Crystal  System  Method  Remark  Result
OH-terminated α-cristobalite SiO2(101) with 4.9 single Si-OH groups per nm²  band of the Si-O stretch of OH bonded to Si (mixed with the motion of the slab's own bonds; 2 modes per cell) at the reacting site before the step O-HfCl3* + iPrOH → O-HfCl2(OiPr)* + HCl (earlier: HfCl4 binds at O-H and loses Cl as HCl), 1.6 nm² cell  r²SCAN+rVV10  such values missed their lab check in r2SCAN+rVV10  intensity-weighted mean harmonic frequency 983 cm⁻¹; ω_harm (D in place of H) 958 cm⁻¹
Si(100)-(2×1) with coadsorbed NH2 and H (one pair per dimer, all NH2 along one edge of the dimer row)  band of the C-C stretch of CH3 bonded to C (mixed with the rock of CH3 bonded to C; the higher in wavenumber of 2 such; one mode per cell) at the reacting site after the step N-H* + Hf(NEtMe)4 → N-Hf(NEtMe)3* + HNEtMe, 1.2 nm² cell  rev-vdW-DF2  the product may have lower forms  harm. freq. 1035 cm⁻¹